First-principles data

Formula & System & Method & Remark & Core-level O 1s binding-energy shift (relative to O bonded to C in gaseous butanal) [eV] & Initial-state part of the O 1s shift (relative to O bonded to C in gaseous butanal) [eV] & Final-state (screening) part of the O 1s shift (relative to O bonded to C in gaseous butanal) [eV] \\
\hline
OH/H-terminated Si(100)-(2×1) (one of each per dimer, all OH on the same side of the dimer row) & O atom (in C4H8O; bonded to C, and to Si of the surface) of reacted butanal (inserted into a surface Si-Si bond), at a coverage of 0.85/nm² & r²SCAN ΔSCF on r²SCAN+rVV10 geometries & not checked against measurements; other products may be lower & -2.13 & 0.36 & -2.49 \\